Simulation summary

## AgCu5 [P-3m1, #164]
r2SCAN results
N(E) within ~0.2 eV of EF: 0.281 states/eV per atom

## boron monoselenide [R3m, #160]
r²SCAN+rVV10 results
atomic volume: 16 Å3/atom

## C6H6S6 [P21/c]
LDA results
average electron effective mass: 1.58 m0

## MgZnGa4O8 [Amm2, #38], at the lattice parameters of MgZnAl4O8
PBEsol results
median photon energy of the optical transitions: 10.28 eV

## CuAl2S3I [Cm, #8]
r2SCAN results
average electron effective mass: 0.52 m0

## MoPd4 [I4/m, #87]
PBEsol+SOC results
N(E) within ~0.2 eV of EF: 0.836 states/eV per atom

## Ba2Au2Zn [C2/m, #12], +1.6% biaxial strain in (001), no Poisson relaxation
HSE06 results
computed energy band gap: 0.0 eV

## magnesium acetylide [I4/mmm, #139]
r2SCAN results
atomic volume: 12 Å3/atom

## CaBePH [P3m1, #156]
PBEsol+D3(BJ) results
directionally averaged hole effective mass (harmonic mean): 0.325 m0

## Be2Zn3S3Te2 [R3m, #160], shear strain of +5.4% between the [0001] and [1-100] directions
r2SCAN results
computed smallest valence-to-conduction band gap at the same k-point: 1.097 eV

## PbGeSeO6 [P312, #149]
PBEsol results
B0: 120 GPa

## SbSe2 [C2/m], on the lattice of AsSe2
HSE06+D3 results
remark: doubtful: the cell's symmetry or starting geometry may have kept it from a lower structure
computed energy band gap: 0.9 eV